Simulation summary

Within DFT (PBEsol), neutral Al on the Sb site (AlSb) (next to 1 Al and 3 Ga) in Ga2AlPSb2 (P3m1) (24-atom cell) is found to have an average DOS within approximately ±0.4 eV of the Fermi level of 0.211 states/eV per atom. Within r2SCAN meta-GGA, a neutral W vacancy defect (VW) (site 2 of 2) in Ti2W2Cu (Cm) (25-atom cell) is found to have an average DOS within approximately ±0.4 eV of the Fermi level of 0.971 states/eV per atom. Within DFT (PBE), FeCo3PtNi3 (P4mm) is found to have an average DOS within approximately ±0.4 eV of the Fermi level of 1.069 states/eV per atom, a spin polarization near the Fermi level of -63.07 % and a highest spin magnetic moment among all atomic sites of 2.816 Bohr magnetons. A neutral Si vacancy in C11b NbSi2 (I4/mmm) (27-atom cell) was studied in DFT (PBEsol), where its average DOS within approximately ±0.4 eV of the Fermi level equals 0.424 states/eV per atom. Within DFT (PBEsol), a La atom occupying a Sr lattice site (La_Sr) in BaSrSbVO6 (F-43m) (1 in 4) (remark: doubtful) is found to have an average DOS within approximately ±0.4 eV of the Fermi level of 0.382 states/eV per atom and a spin polarization near the Fermi level of 94.52 %. Within SCAN, a Co atom occupying a Ni lattice site (CoNi) (site 1 of 5) in Fe3PtNi8 (Pmmm) (12.5% Co) is found to have an average DOS within approximately ±0.4 eV of the Fermi level of 0.521 states/eV per atom, a spin polarization near the Fermi level of -43.09 %, a total spin magnetic moment of the cell of 16.55 Bohr magnetons and a highest spin magnetic moment among all atomic sites of 3.218 Bohr magnetons. Within r²SCAN+D3(BJ), K8SbP5 (Amm2) is found to have an average DOS within approximately ±0.4 eV of the Fermi level of 0.247 states/eV per atom. Neutral C in an interstitial position (C_i) in CoNiB2 (Amm2) (24-atom cell) was studied in DFT (PBEsol), where its average DOS within approximately ±0.4 eV of the Fermi level equals 0.432 states/eV per atom. CaAl2Si2 (P-3m1) (under +1% of biaxial strain in the (0001) plane) was studied in DFT-LDA, where its average DOS within approximately ±0.4 eV of the Fermi level equals 0.158 states/eV per atom. A neutral vacancy (VSn) in α-tin (32-atom cell) was studied in DFT (PBEsol), where its average DOS within approximately ±0.4 eV of the Fermi level equals 0.337 states/eV per atom. Within r2SCAN meta-GGA, a Fe atom occupying an In lattice site (FeIn) in InAl2N2As (I-4m2) (1 in 5) is found to have an average DOS within approximately ±0.4 eV of the Fermi level of 0.205 states/eV per atom, a spin polarization near the Fermi level of -23.04 %, a total spin magnetic moment of the cell of 4.048 Bohr magnetons and a highest spin magnetic moment among all atomic sites of 3.388 Bohr magnetons. Ca2Pb3Sn3 (P-4m2) was studied in TPSS (remark: doubtful), where its average DOS within approximately ±0.4 eV of the Fermi level equals 0.487 states/eV per atom.